{"compound": "amorphous InGaZnO4", "system": "O atom (bonded to 2 In, 1 Ga and 1 Zn; 3.65 Å from the defect) at an O vacancy (charge +2; the missing O was bonded to 2 In and 2 Ga; nearest metals Ga at 2.2 Å, In at 2.3 Å, Ga at 2.3 Å, In at 2.7 Å and Zn at 3.0 Å)", "method": "DFT (r2SCAN)", "remark": "not checked against measurements; a learned potential made the glass; includes a lasting rearrangement of the glass; without the cell's charged background, about 0.2 eV higher per unit of positive charge; with the core hole its sign may differ", "initial-state O 1s core-level shift (CLS) from the mean O binding energy in the defect-free film [eV]": 0.04, "initial-state O 1s core-level shift (CLS) from the same atom's binding energy in the pristine structure [eV]": 0.04}
{"compound": "amorphous 2:1:1 indium-gallium-zinc oxide", "system": "O atom (bonded to 3 In and 1 Ga; 3.78 Å from the defect) at an O vacancy (charge 0; the missing O was bonded to 3 In and 1 Zn; nearest metals Zn at 1.8 Å, In at 1.9 Å, In at 2.1 Å, In at 2.2 Å and In at 3.6 Å)", "method": "DFT (r2SCAN)", "remark": "not checked against measurements; a learned potential made the glass; includes a lasting rearrangement of the glass; with the core hole its sign may differ", "initial-state O 1s core-level shift (CLS) from the mean O binding energy in the defect-free film [eV]": 0.35, "initial-state O 1s core-level shift (CLS) from the same atom's binding energy in the pristine structure [eV]": -0.15}